{"compound": "UGa2Al", "space_group": "No. 123", "method": "DFT-r2SCAN", "net magnetic moment [μB/atom]": 0.0}
{"compound": "ZnAl2Te4", "space_group": "Fd-3m", "method": "HSE06 with spin-orbit coupling", "excess of the least direct gap over the band gap by HSE06 with spin-orbit coupling [eV]": 0.05, "narrowing of HSE06's band gap by spin-orbit coupling [eV]": 0.24}
{"compound": "Nb2PdB6", "space_group": "No. 191", "method": "DFT-r2SCAN", "density [g/cm³]": 7.07, "cohesive energy [eV/atom]": 6.38, "states at Fermi level [per eV per atom]": 0.30}
{"compound": "YBiO2(TeO3)", "space_group": "Cm", "method": "r²SCANh", "formation energy [eV/atom]": -2.1}
{"compound": "BaLaCuO2(BO3)", "space_group": "No. 100", "method": "DFT-r2SCAN", "density [g/cm³]": 6.12, "energy above competing phases [meV/atom]": -21, "cohesive energy [eV/atom]": 6.09}
{"compound": "MnClF2", "space_group": "No. 123", "method": "r²SCAN+rVV10", "formation energy [eV/atom]": -2.3}
{"compound": "Ca4Zr3Sb2F30", "space_group": "No. 12", "method": "PBE0", "theoretical least direct gap [eV]": 7.90, "theoretical band gap with spin-orbit coupling [eV]": 7.89, "density [g/cm³]": 2.67, "energy above competing phases [meV/atom]": 15}
{"compound": "YBS3", "space_group": "Pna21", "method": "HSEsol", "theoretical least direct gap [eV]": 3.27, "density [g/cm³]": 3.51, "energy above competing phases [meV/atom]": 20}
{"compound": "Li2MnN2", "space_group": "P-3m1", "method": "DFT-r2SCAN", "density [g/cm³]": 3.91, "energy above competing phases [meV/atom]": -9}
{"compound": "EuRh2Be2", "space_group": "No. 139", "method": "DFT-r2SCAN", "volume [Å³/atom]": 16}
{"compound": "dititanium carbide", "space_group": "No. 166", "method": "DFT-r2SCAN", "volume [Å³/atom]": 13}
{"compound": "SrMn2O4", "space_group": "No. 40", "method": "r²SCAN+U+rVV10", "theoretical least direct gap [eV]": 1.49}
{"compound": "Cu3GaHfSe4", "space_group": "No. 215", "method": "DFT-r2SCAN", "density [g/cm³]": 5.71, "energy above competing phases [meV/atom]": 289, "cohesive energy [eV/atom]": 3.93}
{"compound": "Mn2FeGa", "space_group": "Cmcm", "method": "DFT-r2SCAN", "formation energy [eV/atom]": -0.1}
{"compound": "LiNiMnO4", "space_group": "No. 74", "method": "DFT-r2SCAN", "formation energy [eV/atom]": -1.8}
{"compound": "CoAlO3", "space_group": "No. 12", "method": "r²SCAN+U", "net magnetic moment [μB/atom]": 0.0}